Simulation summary

Task: estimate the scalar-relativistic ωB97M-V result for the Zn + La system (two neutral atoms in free space) (lowest electronic state found, relative to the separate atoms) (remark: not checked against measurements).
Answer: interaction potential at an internuclear distance of 0.3 Å 9987.5 eV, interaction potential at an internuclear distance of 0.35 Å 6737.4 eV, interaction potential at an internuclear distance of 0.4 Å 4689.0 eV, interaction potential at an internuclear distance of 0.45 Å 3281.2 eV, interaction potential at an internuclear distance of 0.5 Å 2357.7 eV and interaction potential at an internuclear distance of 0.6 Å 1312.4 eV

Task: estimate the ωB97M-V//ωB97X-D3(BJ) result for gaseous SbCl5 (name: antimony pentachloride).
Answer: Cl 3p contribution to the orbital occupied by the extra electron at the optimized anion geometry 61 %, Sb 5s contribution to the orbital occupied by the extra electron at the optimized anion geometry 26 %, Sb 5p contribution to the orbital occupied by the extra electron at the optimized anion geometry 10 % and root-mean-square (RMS) radius of the orbital occupied by the extra electron in the geometry-optimized anion 2.4 angstrom

Q: What does DFT (PBEsol) give for layered hexagonal phase of AlN with a gadolinium cation fraction of 33.3%, constrained to stay flat (clamped to the wurtzite phase's (0001) plane at +3% biaxial strain, one quasi-random Al32Gd16N48 cell) (remark: not checked against measurements)?
A: The lattice parameter a is 3.455 angstrom and the lattice constant c is 4.757 angstrom.

Task: estimate the r2SCAN-D4/SMD//B3LYP-D4 result for the aqueous cleavage of the Si-O bond of Si(CH3)3-OSi(OH)3 (a cluster model of a silylated oxide or low-k film) by acid hydrolysis with H3O⁺ (3 further explicit waters, etchant at 1 mol/L, direct path with no adduct) (remark: this method missed its lab check; probably too high, as the hydronium must stay beside the bond).
Answer: ΔG of the reactant complex vs. separated reactants (25 °C) 18.8 kJ mol⁻¹, Gibbs energy of the transition state relative to the separated reactants (Si-O forms, Si-O breaks and H transfer, 25 °C) 97.8 kJ/mol and G<sub>rel</sub> of the product complex (25 °C, reference: infinitely separated reactants) 38.0 kJ mol⁻¹

Q: What does r2SCAN meta-GGA give for F trapped at a vacancy of Si in Mo3Si in Pm-3n (remark: not checked against measurements)?
A: The common logarithm of the vacancy content per matrix atom that puts half of the F in F–vacancy complexes at 100 °C is -43.9, the common logarithm of the vacancy content per matrix atom that puts half of the F in F–vacancy complexes at 400 °C is -24.7 and the common logarithm of the vacancy content per matrix atom that puts half of the F in F–vacancy complexes at 800 °C is -15.8.

Task: estimate the optB88-vdW//rev-vdW-DF2 result for the chd ligand (1,3-cyclohexadiene) bound to the Ru(0001) surface (chd: 1,3-cyclohexadiene) (remark: the same calculation in rev-vdW-DF2 missed its lab check).
Answer: E<sub>ads</sub> (negative if bound) -2.29 eV and formation energy (reference species: CH<sub>4</sub>(g), H<sub>2</sub>(g)) 4.22 eV

Q: What does RPBE//rev-vdW-DF2 give for the dissociation of Al(CH<sub>3</sub>)<sub>2</sub>Cl* into Al(CH<sub>3</sub>)<sub>2</sub>* and Cl* on the Al-terminated θ-CuAl<sub>2</sub>(001) surface precovered with 10.9 N atoms/nm² (1.46 nm² cell) (remark: the surface itself rearranges; may include a further rebuilding of the surface)?
A: The reaction barrier measured from the adsorbed reactant is 0.85 eV and the reverse E<sub>a</sub> relative to isolated adsorbed products is 0.05 eV.

Task: estimate the transition-state theory on rev-vdW-DF2//r2SCAN+rVV10 result for bis(ethylcyclopentadienyl)ruthenium adsorbed on a full inhibitor layer of 2,2,6,6-tetramethyl-3,5-heptanedione (enol) (bound by Hthd + OH* → C11H19O2* + H2O; 1.4 per nm²) on amorphous SiO<sub>2</sub> with 4.1 OH/nm² (1.45 nm² cell) (remark: not checked against measurements; one patch of a glass that a learned potential made; the reference layer relaxed to a lower form; the slab has a lower form; with estimated vibrations).
Answer: Arrhenius activation energy of molecular desorption at 250 °C 0.64 eV, log10 of the molecular desorption rate constant in s⁻¹ at 150 °C 10.6, log10 of the molecular desorption rate constant in s⁻¹ at 250 °C 12.1 and log10 of the molecular desorption rate constant in s⁻¹ at 350 °C 13.0

Q: What does r2SCAN+rVV10 give for monoclinic (P21/c) HfO2 with Y on 3.12% of the cation sites and Nb on 3.12% of the cation sites (stress-free, one quasi-random Hf30YNbO64 cell)?
A: The average Z*<sub>Born</sub>(Y) is 3.95 e, the average Z*<sub>Born</sub>(Hf) is 5.15 e, the average Z*<sub>Born</sub>(Nb) is 6.12 e and the average Z*<sub>Born</sub>(O) is -2.57 e.

Task: estimate the PBEsol ΔSCF on r2SCAN+rVV10 geometries result for an N atom (in C2H8NSi; bonded to 2 C and Si, and to Mo of the surface) of reacted SiH3(NMe2) (split into C2H8NSi (on Mo and O) and H (on Mo)) on Mo(110)-(2×1)-O (θ = 1/2, 3-fold hollow sites) (coverage 0.89 per nm²) (remark: not checked against measurements; other products may be lower).
Answer: core-level N 1s binding-energy shift (relative to N bonded to 2 C and Si in gaseous SiH3(NMe2), after adding the adsorbate-free surface's work function) 0.00 eV

Task: estimate the harmonic transition-state theory on r2SCAN+rVV10//rev-vdW-DF2 result for the step in which adsorbed Al(CH3)2Cl2 and adsorbed RhCl2 react to give adsorbed Al(CH3)Cl2 and adsorbed Rh(CH3)Cl2 on Al/Rh-terminated RhAl(110) (remark: the same calculation in rev-vdW-DF2 missed its lab check on barriers; a lower path, on which other bonds change too, may exist).
Answer: log10 of the forward rate coefficient in s⁻¹ per surface site at 200 °C, for unit coverages of the reactants 0.0, log10 of the forward rate coefficient in s⁻¹ per surface site at 300 °C, for unit coverages of the reactants 2.1, log10 of the forward rate coefficient in s⁻¹ per surface site at 400 °C, for unit coverages of the reactants 3.6 and log₁₀(k_−1/s⁻¹), reverse step, per site with θ = 1 for each reacting adsorbate, T = 300 °C 0.1

Q: What does r2SCAN + harmonic transition-state theory give for oxygen vacancy near the GeO<sub>2</sub>/Ge(001) interface (0.6 Å into the amorphous GeO2 from interface 1, total charge +1, reaction: among the atoms of Ge-H-Ge, a step that breaks Ge-H and forms Ge-Ge and O-H) (remark: one path at one site in one model; a more direct path may be much lower; may include a change elsewhere in the stack; more than one step, with one saddle converged; the products have a lower arrangement; only H's modes are counted; no tunnelling; not checked against measurements)?
A: The ratio of reverse rate constants for H and D, k<sub>r</sub>(H)/k<sub>r</sub>(D), at 125 °C is 4.2 and the ratio of reverse rate constants for H and D, k<sub>r</sub>(H)/k<sub>r</sub>(D), at 400 °C is 2.4.

Task: estimate the r2SCAN+rVV10 result for the reaction N-H* + Ru(EtCp)(dmpd) → N-Ru(dmpd)* + EtCpH (Ru(EtCp)(dmpd) = (2,4-dimethylpentadienyl)(ethylcyclopentadienyl)ruthenium) at a full inhibitor layer of butanal (bound by butanal → C4H8O*; 0.9 per nm²) on amorphous Si<sub>3</sub>N<sub>4</sub> with 4.3 NH<sub>2</sub> and 4.3 NH per 100 Å² of surface (1.16 nm² cell) (remark: one patch of a glass that a learned potential made; the slab has a lower form).
Answer: QTAIM charge of the reacting N atom at the transition state -1.61 e, QTAIM charge of the reacting H atom at the transition state 0.29 e, QTAIM charge of the reacting Ru atom at the transition state 0.88 e and QTAIM charge of the reacting C atom at the transition state -0.16 e

Q: What does PBE0-D3(BJ)//ωB97X-D3(BJ) give for the gas-phase dissociation Zr(SiH3)(OMe)3 → Zr(SiH3)(OMe)2 + OCH3 (remark: not checked against measurements)?
A: The bond dissociation energy D_0 is 4.95 eV.

Task: estimate the r2SCAN meta-GGA result for YCu<sub>4</sub>Al<sub>8</sub> in I4/mmm (r2SCAN structure).
Answer: mean Fermi velocity v<sub>F</sub> 7.13 ×10⁵ m/s

Q: What does r2SCAN meta-GGA give for V<sub>O</sub> in bixbyite indium oxide (charge +2) (remark: such values missed their lab check)?
A: The initial-state O 1s core-level binding-energy shift relative to the perfect crystal (single atom 2.6 Å from the defect center, lower value of the 2 inequivalent sites at that distance) is 1.14 eV, the O 1s BE(defective) − BE(pristine), initial state only, single atom, higher-valued of 2 kinds of site at 2.6 Å from the defect centre is 1.29 eV, the initial-state O 1s BE shift vs. the perfect crystal (avg. of 2 atoms, 2.7 Å from defect center) is 1.15 eV, the initial-state shift in O 1s core-electron binding energy (ΔCEBE) from its perfect-crystal value, for a single atom 2.8 Å from the defect center is 0.99 eV, the initial-state O 1s BE shift vs. the perfect crystal (avg. of 4 atoms, 3.3 Å from defect center) is 0.78 eV and the initial-state O 1s BE shift vs. the perfect crystal (avg. of 2 atoms, 3.6 Å from defect center) is 0.70 eV.

Task: estimate the rev-vdW-DF2//r2SCAN+rVV10 result for SiH<sub>4</sub> on clean amorphous Al<sub>2</sub>O<sub>3</sub> (coverage 0.90 per nm², intact) (remark: not checked against measurements; one small patch, and a learned potential made the glass; at best metastable, as a reacted form is lower in r2SCAN+rVV10).
Answer: adsorption energy E<sub>ads</sub> (negative = exothermic) -0.35 eV

Q: What does rev-vdW-DF2 with HSE06 band edges give for Ti on C's site in 3C-SiC in F-43m (with the pure elements as reservoirs) (remark: not checked against measurements)?
A: The ΔH<sub>f</sub> (E<sub>F</sub> = E<sub>VBM</sub> + E<sub>g</sub>/2) is 5.62 eV and the energetically most favorable charge state, Fermi level halfway between VBM and CBM is 2 e.

Q: What does r2SCAN+rVV10 give for wurtzite AlN with 16.7% Zn and 16.7% Zr on the cation sublattice ((0001) film at 0% biaxial strain, one quasi-random Al32Zn8Zr8N48 cell)?
A: The calculated density is 4.245 g/cm^3, the effective frequency of polar phonons polarised perpendicular to c is 582 cm-1 and the ω<sub>eff</sub>,∥ of the polar phonons (∥ c) is 468 cm-1.

Task: estimate the ωB97X-D3(BJ) result for gaseous AlH2(SiH3)⁻ (doublet, anion of: dihydrido(silyl)aluminium).
Answer: energy of zero-point vibrations 0.966 eV, lowest vibrational frequency in the harmonic approximation 142 cm-1 and highest normal-mode frequency (harmonic) 2117 cm-1

Task: estimate the r2SCAN-D4//ωB97X-D3(BJ) result for the formation of the AsF⁺/H⁻ ion pair in electron collisions with free AsHF molecules (remark: not checked against measurements).
Answer: thermochemical threshold at 0 K 11.57 eV

Q: What does DD-PBE0 give for an O vacancy in amorphous In-Ga-Zn oxide (In:Ga:Zn = 1:1:4) (Fermi level at the conduction band minimum, against ½O2) (remark: a learned potential made the glass; not checked against measurements; some of its traps are shallow in r2SCAN, and may ionise in a larger cell)?
A: The σ of the defect formation energy E^f over all sampled sites for q = 0 is 0.36 eV.

Task: estimate the ωB97X-D3(BJ) result for the gas-phase reaction Si(CH3)3(OCH3) + Si(NH2)4 → Si(CH3)3(NH2) + Si(NH2)3(OCH3) (second reactant: a molecular model of an amino group; surface modeled: silicon nitride).
Answer: ΔS‡ (298 K, 1 bar, singlet path, vs. separated reactants) -213.3 J/(mol K) and zero-point energy correction to the activation enthalpy from separated reactants (singlet pathway) 13.4 kJ mol⁻¹

Q: What does r2SCAN meta-GGA give for an O atom (bonded to 4 In; 3.06 Å from the defect) at interstitial H (charge +1; as a hydroxyl; nearest metals Ga at 2.3 Å, Zn at 2.5 Å, Zn at 2.5 Å, In at 2.6 Å and Zn at 2.7 Å) in amorphous-phase InGaZnO<sub>4</sub> (remark: not checked against measurements; a learned potential made the glass; without the cell's charged background, about 0.2 eV higher per unit of positive charge; with the core hole its sign may differ)?
A: The initial-state ΔBE(O 1s) vs. the O mean in the defect-free film is 0.04 eV and the ΔE<sub>B</sub>(O 1s, initial state) with respect to the same site in the defect-free cell is 0.04 eV.